Simulation summary

At the DD-PBE0 on HSE06 geometries level, Ga on Al's site next to interstitial Cu in α-Al2O3 in R-3c (charge +2, spin 1/2, about C1 symmetry, nucleus: O with 1 Cu at 1.91 Å and 4 Al at 1.91 to 2.09 Å, 1.91 Å from the atom with the most spin) shows an isotropic ¹⁷O hyperfine coupling a of -38.9 MHz, an axial ¹⁷O hyperfine coupling b (A∥ = a + 2b) of -14.9 MHz, a quadrupole coupling eQVzz/h of ¹⁷O of 2.50 MHz and a net spin on the atom (in its Voronoi cell) of 0.076 electrons.
At the PBEsol on HSE06 geometries level, Tc substituting for Zr in monoclinic zirconia in P21/c (charge 0, spin 3/2, about C1 symmetry, nucleus: O with 3 Zr at 2.08 to 2.16 Å, 2.77 Å from the atom with the most spin) shows an isotropic ¹⁷O hyperfine coupling a of -6.21 MHz, an axial ¹⁷O hyperfine coupling b (A∥ = a + 2b) of -1.84 MHz, a quadrupole coupling eQVzz/h of ¹⁷O of 1.38 MHz and a net spin on the atom (in its Voronoi cell) of 0.040 electrons.